DFT results

| Formula | Space group | Case | Functional | Remark | Surface energy per unit area [J/m²] |
|---|---|---|---|---|---|
| gadolinium palladium antimonide (GdPdSb2) | #129 | (1 0 1) facet, d_slab = 8.0 Å | optPBE-vdW | doubtful: it includes the strain energy of another functional's geometry | 0.84 |
| RbZnP | P63/mmc | (11-20) surface, 8.1 Å film | DFT-LDA | doubtful: it includes the strain energy of another functional's geometry | 0.62 |
| intermetallic Pt2AgZn2 | #127 | (1 0 0) facet, d_slab = 11.0 Å | SCAN+rVV10 | doubtful: it includes the strain energy of another functional's geometry | 1.92 |
| As1 Hf1 P1 Zr1 | #160 | (11-20) facet, d_slab = 7.3 Å | PET-OMat-S (machine-learned potential) | - | 1.56 |
| lanthanum palladium boride (La2Pd6B) | #164 | (0001) facet, d_slab = 21.2 Å | DFT (PBEsol) | - | 1.00 |
| La2PdGa | P4/mmm | (110) surface, 7.7 Å film | DFT (PBEsol) | - | 0.96 |
| intermetallic Pd2Cu2InSn | #107 | (1 0 0) facet, d_slab = 7.5 Å | vdW-DF2 | doubtful: it includes the strain energy of another functional's geometry | 0.67 |
| intermetallic CaCu2Al | #194 | (10-10) facet, d_slab = 10.9 Å | HSE06 hybrid DFT | doubtful: it includes the strain energy of another functional's geometry | 1.31 |
| pyrite-type GeN2 | #205 | (1 1 0) facet, d_slab = 6.6 Å | DFT (PBEsol) | - | 2.45 |
| rubidium silver indium chloride (RbAgInCl6) | #5 | (1 0 0) facet, d_slab = 3.5 Å | DFT-LDA | doubtful: it includes the strain energy of another functional's geometry | 0.25 |
| CaTaNO2 | I4/mcm | (100) surface, 8.1 Å film | HSE06 hybrid DFT | - | 1.26 |
| Hf2AgZn2 | P4/mbm | (101) surface, 10.2 Å film | optB88-vdW | doubtful: it includes the strain energy of another functional's geometry | 1.86 |
| cesium copper sulfide (CsCuS) | #63 | (1 0 0) facet, d_slab = 5.3 Å | optPBE-vdW | doubtful: it includes the strain energy of another functional's geometry | 0.28 |
| Ge2 Ni6 Si1 | #189 | (10-10) facet, d_slab = 22.2 Å | HSE06 hybrid DFT | doubtful: it includes the strain energy of another functional's geometry | 1.95 |
| calcium arsenide (CaAs2) | #11 | (0 1 0) facet, d_slab = 9.4 Å | SCAN | doubtful: it includes the strain energy of another functional's geometry | 0.77 |
| Rh5Cu | P4/mmm | (101) surface, 5.2 Å film | PET-OMAD-S (machine-learned potential) | - | 2.46 |